gallium nitride GaN, Ir substitutional on Ga, charge -1, spin 3/2, about C3v symmetry, nucleus: Ga with 4 N at 1.90 to 1.96 Å, 3.19 Å from the atom with the most spin, mean of 6 alike | DD-PBE0 on HSE06 geometries (remark: the isotropic part lacks core polarization) | isotropic hf interaction constant a of ⁶⁹Ga -0.90 MHz | axial hyperfine coupling constant b of ⁶⁹Ga (with A∥ = a + 2b) 0.68 MHz
monoclinic Ga2O3, H–Li defect pair (H_i–Li_Ga), charge 0, spin 1/2, on the Ga site with 4 O at a mean 1.84 Å, about C1 symmetry, nucleus: Ga with 4 O at 1.83 to 1.86 Å, 3.28 Å from the atom with the most spin | r2SCAN on HSE06 geometries (remark: the isotropic part lacks core polarization; in a test radical the isotropic part was over 25% off the all-electron value) | isotropic hf interaction constant a of ⁶⁹Ga -23.2 MHz | axial hyperfine coupling constant b of ⁶⁹Ga (with A∥ = a + 2b) 0.67 MHz